DFT results

Within HSE06 hybrid DFT, the calcium–germanium complex (Ca_Al–Ge_Al) in AlN (aluminium nitride) (charge +1, spin 1/2, about C1 symmetry, nucleus: Ca with 5 N at 2.17 to 2.90 Å, part of the defect, 2.21 Å from the atom with the most spin) is found to have a ⁴³Ca quadrupolar coupling constant CQ of -3.43 MHz, a ηQ of 0.29, a N↑ − N↓ in the atom's Voronoi cell of 0.049 electrons, a local s-channel spin population (PAW-sphere projection) of 0.006 electrons, a l = 1 component of the spin population in the atom's PAW sphere of 0.014 electrons and an atomic d spin population ρd (PAW sphere) of 0.032 electrons. Calcium replacing aluminum in α-aluminium oxide (charge +1, spin 1, about C1 symmetry, nucleus: Ca with 6 O at 2.08 to 2.29 Å, part of the defect, 4.08 Å from the atom with the most spin) was studied in DD-PBE0 on HSE06 geometries, where its ⁴³Ca quadrupolar coupling constant CQ equals 4.40 MHz and its N↑ − N↓ in the atom's Voronoi cell equals 0.028 electrons.